According to r2SCAN+rVV10, Ca₂Pb₄Se₃Br₆ (P3̄m1) has a magnetization M of 0.00 μB per atom.
According to r2SCAN+rVV10, SrSnSb₂ (P4/mmm) has a calculated bandgap energy of 0.00 eV.
At the r²SCAN level, Nb₄N₅ (I4/m) shows a calculated bandgap energy of 0.00 eV.
At the r2SCAN+rVV10 level, SrAs₂ (I4/mmm) shows a formation energy of -0.73 eV/atom.
According to r²SCAN, LiRhInAl (F-43m) has a mass density of 6.85 g/cm^3, a formation energy with respect to competing phases of 202 meV/atom, an atomisation energy per atom of 3.82 eV/atom and a total density of states (TDOS) at EF of 0.34 per eV per atom.
When YOs2 (C14, P63/mmc) is measured, the superconducting temperature is 4.7 K. At the isotropic Eliashberg theory in PBEsol level, YOs₂ (Fd3̄m) shows a superconducting Tc within the isotropic approximation to Eliashberg theory of 9.6 K.
At the r2SCAN+rVV10 level, Zr₅Ru (P4/mmm) shows a formation energy of -0.19 eV/atom.
According to Boltzmann equation in PET-MAD, on a structure that the potential relaxed and DFT didn't, PtGeS (Pca2₁) (temperature: 300) has an average phonon thermal conductivity at 300 K from Boltzmann transport with an ML potential of 24.78 W/mK, a lattice thermal conductivity (LTC) along the highest-LTC direction, MLFF-based BTE, 300 K of 27.46 W/mK, a smallest principal value of the MLIP-based BTE lattice thermal conductivity tensor at 300 K of 20.8 W/mK, a ratio of largest to smallest principal lattice thermal conductivity at 300 K from the phonon Boltzmann equation with a machine-learnt potential of 1.32, a mean phonon thermal conductivity κph at 300 K for isotopically pure material (Boltzmann transport, machine-learned force field) of 25.72 W/mK and a mean relative phonon linewidth at 300 K (BTE, machine-learning potential) of 0.3 %.